{"compound": "TiN(111), with a full layer of O in the places of the next N, and H on one O in three", "system": "reaction C5H13O2Si* + H2 → C5H14O2Si + H* at a full inhibitor layer of trimethoxy(propyl)silane (bound by Si(nPr)(OMe)3 + H* → SiC5H13O2* + CH4O; 1.8 per nm²), 1.62 nm² cell", "method": "RPBE//r2SCAN+rVV10", "remark": "r2SCAN+rVV10 missed its lab check on layers' densities and losses; a lower path may exist", "activation barrier relative to the adsorbed state [eV]": 2.71, "ETS − E(separated reactants) [eV]": 2.83}